Computed values

compound; system; functional; remark; result
clean Ag(111); reaction AlMe3 → AlMe2* + Me* (dissociative adsorption), 1.15 nm² cell; transition-state theory on RPBE//r2SCAN+rVV10; r2SCAN+rVV10 missed its lab check on barriers; "lg(r/s⁻¹) per free surface site, gas → TS, 1 Torr, 100 °C -14.4; lg(r/s⁻¹) per free surface site, gas → TS, 1 Torr, 200 °C -11.1; lg(r/s⁻¹) per free surface site, gas → TS, 1 Torr, 300 °C -9.0; lg(r/s⁻¹) per free surface site, gas → TS, 1 Torr, 400 °C -7.4"
α-cristobalite SiO2(101) with 4.9 single silanols per nm²; "reaction Ge-O-H* + ZnEt2 → Ge-O-ZnEt* + C2H6 (next cycle's ligand exchange; following O-H* + GeCl4 → O-GeCl3* + HCl and then O-GeCl3* + H2O → O-GeCl2(OH)* + HCl and then O-GeCl2(OH)* + H2O → O-GeCl(OH)2* + HCl and then O-GeCl(OH)2* + H2O → O-Ge(OH)3* + HCl; the grafted Ge is bonded to one O of the surface), 1.63 nm² cell"; transition-state theory on rev-vdW-DF2//r2SCAN+rVV10; r2SCAN+rVV10 missed its lab check on barriers; "log_10 r for barrier crossing from the gas phase (r in s⁻¹ per unoccupied site, p = 1 Torr, T = 100 °C) -2.1; log_10 r for barrier crossing from the gas phase (r in s⁻¹ per unoccupied site, p = 1 Torr, T = 200 °C) -1.6; log_10 r for barrier crossing from the gas phase (r in s⁻¹ per unoccupied site, p = 1 Torr, T = 300 °C) -1.2; log_10 r for barrier crossing from the gas phase (r in s⁻¹ per unoccupied site, p = 1 Torr, T = 400 °C) -0.9; log10(k/s⁻¹) from the adsorbed state at 100 °C 2.4; log10(k/s⁻¹) from the adsorbed state at 200 °C 4.5"
H/Si(111) at a coverage of one H on every top-layer Si atom; etch step (*Si)3Si(CH3) + HCl(g) → (*Si)2SiCl(CH3) + *SiH (HCl breaking the Si-Si back bond), 1.15 nm² cell; transition-state theory on HSE06-D3(BJ)//r2SCAN+rVV10 with a CCSD(T) cluster correction; "r2SCAN+rVV10 missed its lab check on barriers; a lower path may exist"; "common logarithm of the rate in s⁻¹ per empty site for crossing the barrier from the gas at 1 Torr and 25 °C -30.0; common logarithm of the rate in s⁻¹ per empty site for crossing the barrier from the gas at 1 Torr and 250 °C -15.8; common logarithm of the rate in s⁻¹ per empty site for crossing the barrier from the gas at 1 Torr and 600 °C -8.2; log10(k/s⁻¹) for barrier crossing from the adsorbed state at 25 °C -23.3"
2×1 reconstruction of the clean Ge(001) surface; "reaction NH3(g) → NH2* + H* (dissociative adsorption; NH2 goes to the Ge atom and H to the Sn atom) at the two atoms of one dimer (bare Ge and bare Sn), 2.56 nm² cell"; transition-state theory on rev-vdW-DF2//r2SCAN+rVV10; r2SCAN+rVV10 missed its lab check on barriers; "lg(r/s⁻¹) per free surface site, gas → TS, 1 Torr, 300 °C -3.5; lg(r/s⁻¹) per free surface site, gas → TS, 1 Torr, 400 °C -2.6; lg(r/s⁻¹) per free surface site, gas → TS, 1 Torr, 500 °C -2.0; log10(k/s⁻¹) from the adsorbed state at 300 °C -1.1; log10(k/s⁻¹) from the adsorbed state at 400 °C 0.9; log10(k/s⁻¹) from the adsorbed state at 500 °C 2.4"
clean InP(110) surface; "reaction CBr4(g) → CBr3* + Br* (dissociative adsorption; CBr3 goes to the P atom and Br to the In atom) at two top atoms that face each other across a trough (bare In and bare P), 1.47 nm² cell"; transition-state theory on r2SCAN+rVV10; this method missed its lab check on barriers; "lg(r/s⁻¹) per free surface site, gas → TS, 1 Torr, 400 °C 3.5; lg(r/s⁻¹) per free surface site, gas → TS, 1 Torr, 550 °C 3.3; lg(r/s⁻¹) per free surface site, gas → TS, 1 Torr, 700 °C 3.3; log10(k/s⁻¹) from the adsorbed state at 400 °C 9.9; log10(k/s⁻¹) from the adsorbed state at 550 °C 10.6; log10(k/s⁻¹) from the adsorbed state at 700 °C 11.1"
amorphous ZrF4 (a-ZrF4); ligand transfer F* + SiCl2(CH3)2 → Cl* + SiFCl(CH3)2, which hands Cl to a top Zr atom (originally bonded to 6 F), 1.39 nm² cell; transition-state theory on HSE06-D3(BJ)//r2SCAN+rVV10; "r2SCAN+rVV10 missed its lab check on barriers; one site of one small amorphous model"; "log10 of the pseudo-first-order rate constant in s⁻¹ per free site, from the gas at 1 Torr and 150 °C -2.4; log10 of the pseudo-first-order rate constant in s⁻¹ per free site, from the gas at 1 Torr and 250 °C -1.9; log10 of the pseudo-first-order rate constant in s⁻¹ per free site, from the gas at 1 Torr and 350 °C -1.5; log10(k/s⁻¹) from the adsorbed state at 150 °C 4.0; log10(k/s⁻¹) from the adsorbed state at 250 °C 5.6; log10(k/s⁻¹) from the adsorbed state at 350 °C 6.7"
(0001) surface of fluorinated α-Al2O3, 15.3 F atoms/nm²; ligand transfer F* + SnCl4 → Cl* + SnFCl3, which hands Cl to a top Al atom (originally bonded to 3 O and 3 F), 1.37 nm² cell; transition-state theory on HSE06-D3(BJ)//r2SCAN+rVV10; "r2SCAN+rVV10 missed its lab check on barriers; a lower path may exist; a surface atom is also pulled from its site; the products lie above the transition state"; "log10 of the pseudo-first-order rate constant in s⁻¹ per free site, from the gas at 1 Torr and 150 °C -26.4; log10 of the pseudo-first-order rate constant in s⁻¹ per free site, from the gas at 1 Torr and 250 °C -21.0; log10 of the pseudo-first-order rate constant in s⁻¹ per free site, from the gas at 1 Torr and 350 °C -17.3; log10(k/s⁻¹) from the adsorbed state at 150 °C -20.5; log10(k/s⁻¹) from the adsorbed state at 250 °C -14.1; log10(k/s⁻¹) from the adsorbed state at 350 °C -9.8"
GaN(10-10) with each surface Ga terminated by one F and each surface N by one H; etch step *NH + HI(g) → I (on 1 Ga) + *NH-H (HI splitting its H-I bond), 0.99 nm² cell; transition-state theory on r2SCAN+rVV10; not checked against measurements; "common logarithm of the rate in s⁻¹ per empty site for crossing the barrier from the gas at 1 Torr and 25 °C -22.7; common logarithm of the rate in s⁻¹ per empty site for crossing the barrier from the gas at 1 Torr and 250 °C -12.0; common logarithm of the rate in s⁻¹ per empty site for crossing the barrier from the gas at 1 Torr and 600 °C -6.1; log10(k/s⁻¹) for barrier crossing from the adsorbed state at 25 °C -20.5; log10(k/s⁻¹) for barrier crossing from the adsorbed state at 250 °C -6.7; log10(k/s⁻¹) for barrier crossing from the adsorbed state at 600 °C 0.7"